Calculations on the (001) surface of ZnNb35O36 (Pmmm) with RPBE yield an adsorption energy of N by RPBE of -2.10 eV.
Calculations on the Ga3Ba12O4 (110) surface (Im-3, no. 204) with RPBE (remark: relaxed again to a volume 8% larger than its try's) yield an adsorption energy of N by RPBE of -0.86 eV.
With RPBE, we obtain for the Nb17MnO18 (001) surface (Pmmm, no. 47) an adsorption energy of N by RPBE of -1.30 eV.
Calculations on the C40 Sn2Hf (11-21) surface with RPBE yield an adsorption energy of N by RPBE of -1.30 eV.
Calculations on the (100) surface of Ba5NiBi2 (Pbam) with RPBE yield an adsorption energy of N by RPBE of -0.93 eV.
With RPBE, we obtain for the Al5Ti2Ge (112) surface (P-4m2, no. 115) an adsorption energy of N by RPBE of -1.46 eV.
Calculations on the Al7Ag5Ba (101) surface (Imm2, no. 44) with RPBE yield an adsorption energy of N by RPBE of -0.92 eV.
With RPBE, we obtain for the Ga3CuNi2Y6Lu6Ge6 (101) surface (Pm, no. 6) an adsorption energy of N by RPBE of -2.25 eV.